Simulation summary

At the r2SCAN+rVV10 level, the etch step (*Si)2SiCl2 → the surface without it + SiCl2(g) (SiCl2 leaving; once the site has reacted with 1 HCl) on Si(111), with one Cl on each top Si atom (1.15 nm² cell) (remark: includes the strain of a crowded layer) shows a zero-point-energy contribution to the activation barrier of -0.07 eV and a zero-point contribution to ΔE_rxn to the separated products of -0.11 eV.
According to transition-state theory on CCSD(T)//PBE0-D3(BJ) with Lindemann falloff, the gas-phase reaction Al(acac)I2 → Al(CH3)I2 + CH3C(O)CHCO (acac: acetylacetonate) (remark: the same calculation in ωB97M-V missed its lab check on main-group rates; the saddle lies below the separated products; a bond opens before this saddle, over an unknown barrier) has a log10(k_max / s⁻¹) at 300 °C in 100 Pa N2, with k_max an upper bound on the rate constant of -12.6.
According to ωB97M-V//ωB97X-D3(BJ), the gas-phase dissociative electron attachment e⁻ + InCl3(AsH3) → InCl2(AsH3) + Cl⁻ (remark: not checked against measurements) has a thermochemical threshold E_th(0 K) of 0.32 eV.
According to PBEsol ΔSCF on r2SCAN+rVV10 geometries, an Al atom (in C4H9AlO; bonded to O and C, and to 2 O of the surface) of the adsorbed product of the step O-AlMe(OiPr)* + H → O-AlMe(OCMe2)* + H2 (earlier: AlMe2(OiPr) monomer binds at O-H and loses Me as CH4) on (101)-oriented α-cristobalite SiO2 with a single-silanol surface concentration of 4.9 × 10¹⁴ cm⁻² (at a coverage of 0.61/nm²) (remark: not checked against measurements; the product may have lower forms) has an Al 2p3/2 XPS chemical shift with respect to Al bound to O and 2 C in gas-phase dimethylaluminium isopropoxide of 0.02 eV.